DFT results

At the r²SCAN level, Pt(001)/GaN(0001) interface with S on the N site (1.42×10¹⁴/cm²) (remark: the cell has a built-in field; a lone dopant may differ; an idealized interface; this method failed its lab check on Si and Ge) shows a barrier height for electrons (ΦB,n) of 1.37 eV and a hole barrier height of 0.98 eV.
According to r2SCAN with HSE06 band edges, Pd2Si on GaN(0001) (remark: this method failed its lab check) has an electron barrier height of 1.47 eV and a hole barrier height of 1.68 eV.
At the r2SCAN+rVV10 with HSE06 band edges level, single-layer PtS2 on a W(111) electrode (remark: the sheet didn't stay whole; this method failed a lab check: a barrier's change between two contacts, against spectra) shows an electron barrier height of 1.857 eV and a hole barrier height of 0.793 eV.
At the r2SCAN+rVV10 with HSE06 band edges level, single-layer SnO on a TiC(100) electrode (remark: this method failed a lab check: a barrier's change between two contacts, against spectra) shows an electron barrier height of 1.37 eV and a hole barrier height of 2.618 eV.
According to r2SCAN with HSE06 band edges, La on Ga2AsSb(110) (remark: this method failed a lab check: a barrier's change between two contacts on one III–V crystal; this method failed a lab check: a barrier's change between two nitrides or other such compounds on Si or Ge) has an electron barrier height of 0.17 eV and a hole barrier height of 0.24 eV.
At the r2SCAN with hybrid band edges level, amorphous Tm2O3 on InP (remark: a learned potential made the glass; this method failed its lab check; 4f levels left out) shows a CBO (Tm2O3 − InP) of 2.398 eV and a VBO (InP − Tm2O3) of 1.93 eV.
According to r2SCAN with HSE06 band edges, OsO2 on Si(001) (remark: this method failed its lab check) has an electron barrier height of 0.49 eV and a hole barrier height of 0.62 eV.
According to r2SCAN+rVV10 with HSE06 band edges, wurtzite-structured GaN(10−10) with a Sn(100) overlayer has an electron barrier height of 0.96 eV.
At the r2SCAN with HSE06 band edges level, Pb on diamond(001) (remark: this method failed its lab check) shows an electron barrier height of 4.35 eV and a hole barrier height of 0.94 eV. Experiment gives Pb on C (diamond) a Schottky barrier for holes of 0.8 eV ((001) face, hydrogen-terminated surface, I-V).
At the r2SCAN with HSE06 band edges level, CoAl on GaSb(001) (remark: this method failed a lab check: a barrier's change between two contacts on one III–V crystal; this method failed a lab check: a barrier's change between two nitrides or other such compounds on Si or Ge) shows an electron barrier height of 0.34 eV and a hole barrier height of 0.20 eV.
At the r2SCAN+rVV10 with HSE06 band edges level, Fm-3m TiN(100) on Pnma CuSbS2(001) (remark: this method failed a lab check: a barrier's change between two metals on one substrate) shows an electron barrier height of 0.38 eV and a hole barrier height of 1.26 eV.
At the r2SCAN+rVV10 with HSE06 band edges level, single-layer PtS2 on a Ni(100) electrode (remark: this method failed a lab check: a barrier's change between two contacts, against spectra) shows an electron barrier height of 1.209 eV and a hole barrier height of 1.441 eV.
At the r2SCAN with HSE06 band edges level, IrSn2 on 3C-SiC(001) (remark: this method failed its lab check) shows an electron barrier height of 0.67 eV and a hole barrier height of 1.55 eV.
At the r2SCAN+rVV10 with HSE06 band edges level, the body-centered cubic Ta(100)/tetragonal Ca4As2O(001) interface (remark: this method failed a lab check: a barrier's change between two metals on one substrate) shows an electron barrier height of -0.14 eV and a hole barrier height of 2.00 eV.
At the r2SCAN with HSE06 band edges level, FePt3 on 3C-SiC(110) (remark: this method failed its lab check) shows an electron barrier height of 0.62 eV and a hole barrier height of 1.60 eV.
At the r2SCAN with HSE06 band edges level, Be on α-Ga2O3(11-20) (remark: this method failed its lab check) shows an electron barrier height of -0.30 eV and a hole barrier height of 4.93 eV.
According to r2SCAN+rVV10 with HSE06 band edges, ilmenite-structured MgTiO3(10−14) with a Pb(111) overlayer has an electron barrier height of 0.90 eV.
At the HSE level, Pt in place of Ni at the interface of NiSi(100) on Si(111) (1.3×10¹⁴ per cm²) (remark: an idealized interface; the same calculation in r2SCAN failed its lab check) shows a barrier height for electrons (ΦB,n) of 0.48 eV and a hole barrier height of 0.67 eV.
At the r2SCAN with hybrid band edges level, the a-ScO0.91N0.39/single-layer WSe2 interface (remark: a learned potential made the glass; this method failed its lab check) shows a CBO (ScO0.91N0.39 − WSe2) of 1.882 eV and a VBO (WSe2 − ScO0.91N0.39) of 0.324 eV.
According to r2SCAN+rVV10 with HSE06 band edges, the trigonal Ni2In3(10-10)/tetragonal BaAu2O4(110) interface (remark: this method failed a lab check: a barrier's change between two metals on one substrate) has an electron barrier height of 0.76 eV and a hole barrier height of 2.24 eV.
According to r2SCAN with HSE06 band edges, TiZn3 on Si(110) (remark: this method failed its lab check) has an electron barrier height of 0.35 eV and a hole barrier height of 0.77 eV.
At the r2SCAN+rVV10 with HSE06 band edges level, B-type pentoxide-structured Nb2O5(111) with a Cu(001) overlayer shows an electron barrier height of 0.47 eV.
According to r2SCAN with HSE06 band edges, HfB2 on InP(001) (remark: this method failed a lab check: a barrier's change between two contacts on one III–V crystal; this method failed a lab check: a barrier's change between two nitrides or other such compounds on Si or Ge) has an electron barrier height of 0.31 eV and a hole barrier height of 1.03 eV.
According to r2SCAN with HSE06 band edges, NbAl3 on AlN(10-10) (remark: this method failed its lab check) has an electron barrier height of 2.49 eV and a hole barrier height of 3.12 eV.
At the r2SCAN with hybrid band edges level, amorphous Ca0.9Si0.1O1.1 on 4H-SiC (remark: a learned potential made the glass; this method failed a lab check: barrier for electrons) shows a CBO (Ca0.9Si0.1O1.1 − 4H-SiC) of -0.571 eV.
According to r2SCAN+rVV10 with HSE06 band edges, the hexagonal Pm(0001)/t-HfO2(101) interface (remark: this method failed a lab check: a barrier's change between two metals on one substrate; 4f levels left out) has an electron barrier height of 0.34 eV and a hole barrier height of 5.96 eV.
According to r2SCAN with HSE06 band edges, Ca5Au3 on InAlAs2(001) (remark: this method failed its lab check) has an electron barrier height of 0.22 eV and a hole barrier height of 1.14 eV.
According to r2SCAN+rVV10 with HSE06 band edges, Ti(0001) on ZnF2(110) (rutile structure) has an electron barrier height of 0.96 eV.
At the r2SCAN+rVV10 with HSE06 band edges level, the rhombohedral B13C2(0001)/orthorhombic InGaN2(010) [wurtzite (10-10)] interface (remark: this method failed a lab check: a barrier's change between two metals on one substrate) shows an electron barrier height of -0.19 eV and a hole barrier height of 1.79 eV.
According to r2SCAN with HSE06 band edges, VRh on N-terminated diamond(110) (remark: this method failed its lab check) has an electron barrier height of 2.62 eV and a hole barrier height of 2.67 eV.
According to r2SCAN+rVV10 with HSE06 band edges, the cubic ScAs(100)/orthorhombic InS(100) interface (remark: this method failed a lab check: a barrier's change between two metals on one substrate) has an electron barrier height of -0.15 eV and a hole barrier height of 2.04 eV.
According to r2SCAN+rVV10 with HSE06 band edges, fluorite-structured SrF2(111) with an Y(0001) overlayer has an electron barrier height of 1.58 eV.